Computed values

formula & symmetry & system & theory & remark & electron effective mass [m_0] & measured \\
\hline
Ge1 N8 Si4 Zr1 & No. 82 & -0.8% biaxial strain in the (001) plane & GGA-PBE & - & 0.47 & - \\
HfZr2O6 & P-3m1 & at 4 GPa & GGA-PBE & - & 0.91 & - \\
ordered Mg$_{0.5}$Cd$_{0.5}$Te & No. 156 & - & LDA & - & 0.10 & - \\
copper(I) sulfide & No. 224 & - & PBEsol+D3(BJ) & - & 0.20 & - \\
Ge6 S1 Se3 Te2 & No. 6 & - & GGA-PBE & doubtful: the gap is so narrow that the bands may be inverted & 0.18 & - \\
Li6TeO6 & R-3 & +1.2% biaxial strain in the (0001) plane & GLLB-SC & - & 0.90 & - \\
alpha-NaS & P-62m & -3% uniaxial strain along [1-100], other dimensions held & PBE+D4 & - & 0.38 & - \\
Ge4 S1 Se2 Te1 & No. 6 & +1% uniaxial strain along [010], other dimensions held & LDA & - & 0.22 & - \\
Mg6 S5 Se1 & No. 156 & -2% biaxial strain in the (10-10) plane & GGA-PBEsol & - & 0.24 & - \\
Ag1 Bi1 Br5 Cs2 I1 & No. 107 & at 2 GPa & GGA-PBEsol & - & 0.26 & - \\
Bi1 Sb3 Te6 & - & 2D sheet & PW91 & - & 0.10 & - \\
Be1 Br1 Cl1 & No. 46 & +2% uniaxial strain along [001], other dimensions held & r²SCAN+D3(BJ) & - & 0.51 & - \\
anatase TiO2 & I41/amd & +0.8% biaxial strain in the (100) plane & GFN1-xTB (tight binding) & doubtful & 1.06 & unstrained TiO2 (anatase, I41/amd): electron mass 1 m_e (approximate) \\
Cd1 Hg1 Te3 Zn1 & No. 8 & - & GGA-PBEsol & doubtful: the gap is so narrow that the bands may be inverted & 0.03 & - \\
As2 Ge2 S2 Te3 & No. 8 & on the lattice of Ge2Sb2S2Te3 & r²SCAN & doubtful: the gap is so narrow that the bands may be inverted & 0.29 & - \\
ZrSi2O6 & C222 & -1.5% biaxial strain in the (100) plane & LDA & - & 0.55 & - \\
O6 Pb2 Sc1 Ta1 & No. 25 & - & r²SCAN+rVV10 & - & 0.33 & - \\
B1 Rb1 Se3 & No. 14 & +1.6% biaxial strain in the (100) plane, other dimensions held & GGA-PBE & - & 0.83 & - \\
Ag3 I4 Na1 & No. 215 & -1.5% biaxial strain in the (001) plane & GGA-PBEsol & - & 0.21 & - \\
barium aluminum tantalate & No. 123 & +1.8% shear strain between [100] and [001] & r²SCAN & doubtful & 0.44 & - \\
Mo2 Re1 S8 Ta1 & No. 44 & - & PBE+D3(BJ) & - & 0.76 & - \\
YLuO3 & Pm-3m & - & TPSS & - & 0.54 & - \\
Cl8 In1 Ta1 & No. 3 & - & revPBE & doubtful & 2.34 & - \\
Sc2InGaO6 & R3 & - & GGA-PBE & - & 0.43 & - \\